First-principles data

DD-PBE0 on HSE06 geometries run on alpha-alumina [No. 167], La–Y defect pair (La_Al–Y_Al), charge +1, spin 1/2, about C1 symmetry, nucleus: Al with 6 O at 1.84 to 1.97 Å, 1.87 Å from the atom with the most spin (remark: the isotropic part lacks core polarization) finished: isotropic ²⁷Al hyperfine coupling a = -11.3 MHz, axial ²⁷Al hyperfine coupling b (A∥ = a + 2b) = 0.70 MHz
r²SCAN on HSE06 geometries run on wurtzite aluminum nitride, Li–vacancy defect pair (Li_Al–V_N), charge +2, spin 1/2, about Cs symmetry, nucleus: Al with 4 N at 1.86 to 1.90 Å, 1.9 Å from the atom with the most spin, mean of 2 alike (remark: the isotropic part lacks core polarization) finished: isotropic ²⁷Al hyperfine coupling a = -23.8 MHz, axial ²⁷Al hyperfine coupling b (A∥ = a + 2b) = 0.72 MHz
r²SCAN on HSE06 geometries run on hexagonal germanium dioxide, Al at the Ge position (Al_Ge), charge +1, spin 1, about C2 symmetry, nucleus: Al with 4 O at 1.68 to 1.84 Å, part of the defect, 1.84 Å from the atom with the most spin (remark: the isotropic part lacks core polarization) finished: isotropic ²⁷Al hyperfine coupling a = -25.1 MHz, axial ²⁷Al hyperfine coupling b (A∥ = a + 2b) = -0.58 MHz
DD-PBE0 on HSE06 geometries run on 4H-silicon carbide, Al–Al defect pair (Al_Si–Al_Si), 4H polytype, charge -1, spin 1/2, on the hexagonal site of Si and the hexagonal site of Si, about Cs symmetry, nucleus: Al with 4 C at 1.96 to 2.01 Å, part of the defect, 2.0 Å from the atom with the most spin, mean of 2 alike (remark: the isotropic part lacks core polarization) finished: isotropic ²⁷Al hyperfine coupling a = -27.0 MHz, axial ²⁷Al hyperfine coupling b (A∥ = a + 2b) = 8.39 MHz